DFT results

At the r2SCAN meta-GGA level, Ba2Y(CO3)2F3 (Pbcn) shows a band center of the strongest IR absorption of 1516 cm⁻¹, a maximum IR mode intensity of 2140 km/mol, a total IR intensity of 8168 km/mol and a highest polar longitudinal optical phonon frequency of 1588 cm⁻¹.
At the r2SCAN+U and HSE06 level, Ce2O2Te (I4/mmm) shows a band center of the strongest IR absorption of 259 cm⁻¹, a maximum IR mode intensity of 3411 km/mol, a total IR intensity of 5263 km/mol and a highest polar longitudinal optical phonon frequency of 530 cm⁻¹.
At the r2SCAN meta-GGA level, CaIn2SnO6 (R3) shows a band center of the strongest IR absorption of 445 cm⁻¹, a maximum IR mode intensity of 2352 km/mol, a total IR intensity of 6832 km/mol and a highest polar longitudinal optical phonon frequency of 633 cm⁻¹.
According to r2SCAN+rVV10 and PBEsol+U, RbFe2Te3 (Cmcm) has a band center of the strongest IR absorption of 205 cm⁻¹, a maximum IR mode intensity of 292 km/mol, a total IR intensity of 521 km/mol and a highest polar longitudinal optical phonon frequency of 255 cm⁻¹.
At the r2SCAN meta-GGA level, Cu2CdSiSe3S (Cm) shows a band center of the strongest IR absorption of 461 cm⁻¹, a maximum IR mode intensity of 505 km/mol, a total IR intensity of 1743 km/mol and a highest polar longitudinal optical phonon frequency of 481 cm⁻¹.
At the r2SCAN meta-GGA level, LiAl(PO4)(OH) (P-1) shows a band center of the strongest IR absorption of 1076 cm⁻¹, a maximum IR mode intensity of 821 km/mol, a total IR intensity of 6531 km/mol and a highest polar longitudinal optical phonon frequency of 3574 cm⁻¹.
According to r2SCAN meta-GGA, SmOF (Pnma) has a band center of the strongest IR absorption of 446 cm⁻¹, a maximum IR mode intensity of 298 km/mol, a total IR intensity of 1628 km/mol and a highest polar longitudinal optical phonon frequency of 600 cm⁻¹.
According to r2SCAN and HSE06, Cs3PuO4(OH)2·3H2O (C2/c) has a band center of the strongest IR absorption of 3105 cm⁻¹, a maximum IR mode intensity of 4606 km/mol, a total IR intensity of 16729 km/mol and a highest polar longitudinal optical phonon frequency of 3716 cm⁻¹.